DFT results

With r2SCAN+rVV10, we obtain for the clean Rh(100) surface after uptake of 10.5 I atoms/nm² (1.15 nm² cell) (remark: a rebuilt layer, which a real surface needn't reach; from a provisional projection; its electronic state is in doubt; r2SCAN+rVV10's magnetism here may be an artefact) a mean ICOHP for I-Rh pairs where the added I binds to 4 Rh of -1.68 eV and a ⟨ICOBI⟩(I–Rh), added I, CN_Rh = 4 of 0.27.